Computed values

DFT-HSE06 gives RuIrO4 (space group I41md) a speed of sound (shear waves, polycrystal) of 3.517 km s⁻¹ and a Debye temperature derived from elastic moduli of 539.3 K.

DFT-PBEsol gives ZnGePAs (space group I212121) a density of 4.808 g/cm^3, an average nearest-neighbor distance ⟨dNN⟩ of 2.374 Å, an a-axis lattice constant of 5.518 Å, a unit-cell parameter b of 5.562 Å, a lattice parameter c of 10.98 Å and a mean separation ⟨d⟩ between zinc and its 4 closest neighbors of 2.391 Å.

HSEsol gives a neutral Zn-on-Cr antisite (Zn_{Cr}) in rhombohedral ZnB2CrO6 (space group R-3, #148) (40-atom simulation cell) a net spin magnetization integrated over the cell of 4 μ_B and a largest on-site spin moment of 1.795 μ_B.

DFT-HSE06 gives a Mo-for-Cr substitution (Mo_{Cr}) (6-fold site) in triclinic Cr3AgO8 (space group P-1, #2) (sublattice concentration 1/9) a substitution energy E_sub of 1.07 eV.

PET-OMat-S (machine-learned potential) gives orthorhombic Sr3CaAu6Ag2 (space group F222, #22) a Γ-point frequency of the computational cell's topmost phonon branch of 156.4 cm-1.

rSCAN gives a Fe-for-Pb substitution (Fe_{Pb}) in β-PbO2 (space group P4_2/mnm, #136) (sublattice concentration 1/8) (remark: doubtful: the moment doesn't fit the electron count, so bands are partly filled on this k-mesh) a net spin magnetization integrated over the cell of 2.741 μ_B and a largest on-site spin moment of 2.560 μ_B.

DFT (LDA) predicts that a Sb-for-Sn substitution (Sb_{Sn}) in fluorite-type PtSn2 (sublattice concentration 1/16) has a density of states within about 0.4 eV of the Fermi energy of 0.396 states/eV per atom.

PET-MAD-S 1.6 (machine-learned potential) gives monoclinic ZnGa2PoTe3 (space group Cm, #8) an isotropic shear modulus μ (Hill approximation) of 21.23 GPa, a polycrystalline Young's modulus (Hill) of 52.69 GPa, a Γ-point frequency of the computational cell's topmost phonon branch of 219.1 cm-1, an energy of mixing ΔE_mix (reference states: ZnGa2Po4 and ZnGa2Te4, both in space group Fmm2) of 8.058 meV per atom, a ν_VRH of 0.241 and a longitudinal acoustic velocity (polycrystalline average) of 3.200 km s⁻¹.

DFT-r2SCAN gives the (311) surface of L12 AuCu3 (space group Pm-3m, #221) (6.7-Å-thick slab) a work function φ of 4.54 eV.

v2-sregTM predicts that CdSn3Te4 (space group P4/mmm) has a density of states within about 0.4 eV of the Fermi energy of 0.164 states/eV per atom.

DFT-PBEsol gives a Cu-for-Ni substitution (Cu_{Ni}) (next to 3 B and 10 Ni) in triclinic Ni3B (space group P1, #1) (sublattice concentration 1/24) an a-axis lattice constant of 4.136 Å, a unit-cell parameter b of 6.250 Å, a lattice parameter c of 6.263 Å, an average of the 13 shortest interatomic distances from the doping site of 2.409 Å and a relative change in mean atomic volume of 0.314 %.

HSEsol gives the (11-20) surface of wurtzite CdO (space group P63mc) (9.1 Å film) a theoretical smallest direct gap of 1.712 eV. In experiments on bulk CdO (rock salt, Fm-3m), the smallest direct gap is 2.3 eV.

DFT-PBEsol predicts that the (010) surface of monoclinic Li2NiO3 (space group C2/m, #12) (12.6-Å-thick slab) has a net spin moment of 0.11 μB/atom.

DFT-HSE06 gives a Sr-for-La substitution (Sr_{La}) (20-fold site) in hexagonal LaCo4B (space group P6/mmm, #191) (sublattice concentration 1/6) (remark: doubtful: the cells may be in different spin or electronic states, so their differences needn't come from the stated change) a density of states within about 0.4 eV of the Fermi energy of 0.379 states/eV per atom, a spin polarization ratio near the Fermi energy of -21.77 %, a net spin magnetization integrated over the cell of 31.11 μ_B and a largest on-site spin moment of 1.964 μ_B.

DFT-r2SCAN predicts that an Au-for-Rh substitution (Au_{Rh}) in tetragonal Y2IrRh (space group P4/mmm, #123) (sublattice concentration 1/8) has an a-axis lattice constant of 4.880 Å, a lattice parameter c of 3.376 Å, an average of the 8 shortest interatomic distances from the doping site of 3.013 Å and a relative change in mean atomic volume of 0.866 %.

DFT-PBEsol predicts that the (010) surface of Ca3Pt4Ga2 (space group C2/m) (4.2 Å film) has a work function φ of 3.55 eV.

SevenNet-0 (machine-learned potential) gives trigonal Zr3Ta2AlC2 (space group P3m1, #156) a formation enthalpy of -0.52 eV/atom.

r2SCAN+SOC gives an As-for-Ge substitution (As_{Ge}) in hexagonal Ti2Co3Ge (space group P6_3/mmc, #194) (sublattice concentration 1/6) a density of states within about 0.4 eV of the Fermi energy of 1.023 states/eV per atom.

vdW-DF3-opt2 predicts that cubic Mg3Y (space group Pm-3m, #221) (remark: doubtful) has a density of states within about 0.4 eV of the Fermi energy of 0.816 states/eV per atom.

SevenNet-0 (machine-learned potential) predicts that orthorhombic Ni5Ga6 (space group Immm, #71) has an isotropic shear modulus μ (Hill approximation) of 26.80 GPa, a polycrystalline Young's modulus (Hill) of 75.67 GPa, a ν_VRH of 0.412, a longitudinal acoustic velocity (polycrystalline average) of 4.656 km s⁻¹, a speed of sound (shear waves, polycrystal) of 1.803 km s⁻¹ and a Debye temperature derived from elastic moduli of 258.6 K.

DFT-PBEsol predicts that the (11-20) surface of wurtzite AlAs (space group P6_3mc, #186) (6.0-Å-thick slab) has an E_vac − E_CBM of 4.54 eV. In the lab, AlAs (F-43m) shows an electron affinity of 3.5 eV (300 K).

DFT-PBEsol predicts that rhombohedral CaScBi2 (space group R-3m, #166) has a density of states within about 0.2 eV of the Fermi energy of 0.484 states/eV per atom, a mean Fermi speed of 5.001 10⁵ m/s, a C11 of 54.52 GPa, a C12 of 33.45 GPa, a C13 of 45.83 GPa and a C33 of 58.36 GPa.

DFT-PBEsol gives an In-for-Au substitution (In_{Au}) (4-fold site) in tetragonal Sr2Au3Al4Sb (space group P-4m2, #115) (sublattice concentration 1/12) a substitution energy E_sub of 0.63 eV.

MACE-MPA-0 (machine-learned potential) predicts that Zr5NbB3C2 (space group C2/m) has a speed of sound (shear waves, polycrystal) of 4.189 km s⁻¹ and a Debye temperature derived from elastic moduli of 564.1 K.

HISS gives rhombohedral KRuO3 (space group R-3, #148) a density of states within about 0.4 eV of the Fermi energy of 0.269 states/eV per atom.

DFT (LDA) gives a neutral Sn vacancy in a sheet of Sn3S4Se2 (36-atom cell) a theoretical widest DOS gap near the Fermi level EF of 0.620 eV and a theoretical HOMO-LUMO gap of 0.620 eV.

r2SCAN+SOC gives a neutral Tl vacancy in NaLa2TlTe4 (space group P2/m) (32-atom cell, from the pure elements) (remark: doubtful: it includes the strain energy of another functional's geometry) a formation energy E_f of 1.43 eV.

r2SCAN+rVV10 gives Fe substituting for Pt in NiAs-type PtSn (space group P63/mmc) (1 in 16) a density of states within about 0.4 eV of the Fermi energy of 0.347 states/eV per atom, a spin polarization ratio near the Fermi energy of -3.64 % and a largest on-site spin moment of 2.640 μ_B.

PET-MAD-S 1.6 (machine-learned potential) gives monoclinic CsKLiSb (space group P2_1/m, #11) a formation enthalpy of -0.61 eV/atom.

DFT-r2SCAN predicts that Mg3Y3IrCuZn (space group P3) has an a-axis lattice constant of 7.576 Å and a lattice parameter c of 3.914 Å.

SOGGA11 gives a neutral missing Au atom (V_{Au}) (site 4 of 5) in tetragonal Au12Ag3Cu (space group P4/mmm, #123) (32-atom host supercell, chemical potentials taken from the elemental phases) (remark: doubtful: it includes the strain energy of another functional's geometry) a formation energy E_f of 0.68 eV.

DFT-HSE06 predicts that a sheet of Mn2SnS6 (space group C2/m) (1 layer) has a largest on-site spin moment of 3.451 μ_B.